Simulation summary

At the RPBE + transition-state theory with r2SCAN vibrations level, Ta2Si (I4/mcm) (0.2 at.% Ta-rich) (remark: the same calculation in r2SCAN missed its lab check on diffusion in compounds; a lower path may exist) shows a Arrhenius activation energy at 300 °C of the net-transport (not tracer) diffusivity of Ta (in the basal plane) of 5.11 eV, a log10 of the net-transport (not tracer) diffusivity of Ta in cm²/s at 100 °C (in the basal plane) of -69.7, a log10 of the net-transport (not tracer) diffusivity of Ta in cm²/s at 300 °C (in the basal plane) of -45.5 and a log10 of the net-transport (not tracer) diffusivity of Ta in cm²/s at 400 °C (in the basal plane) of -38.9.